1. GeSiO4 in Pmn21, orthorhombic: GGA-PBEsol electron band mass 0.37 m₀
2. ZrMoO5 in Pm, monoclinic, (010)-plane biaxial strain: +1%: GGA-PBE (remark: doubtful) electron band mass 0.80 m₀
3. Mg4SnSiO8 in F-43m, cubic, (001)-plane biaxial strain: +3%: DFT-LDA electron band mass 0.31 m₀
4. Ga2AlP3 in P63mc: GGA-PBE electron band mass 0.34 m₀